DFT results

Task: estimate the r2SCAN+rVV10 result for the band of the bend of OH bonded to Si (mixed with the Si-O stretch of OH bonded to Si; motion of the slab's own bonds; the lower in wavenumber of 2 such; one mode per cell) at the reacting site after the step O-HfBr3* + H2O → O-HfBr2(OH)* + HBr (earlier: HfBr4 binds at O-H and loses Br as HBr) on α-cristobalite SiO2(101) with 4.9 single silanols per nm² (1.6 nm² cell) (remark: the product may have lower forms).
Answer: share of the assigned vibration in the band 49 %